Calculated properties

According to DFT (r2SCAN), Pr₂Sc₃Si₄ [Pnma, orthorhombic] has a Bader volume averaged over Pr sites of 21.9 Å³, a Bader volume averaged over Sc sites of 12.2 Å³ and a Bader volume averaged over Si sites of 28.7 Å³.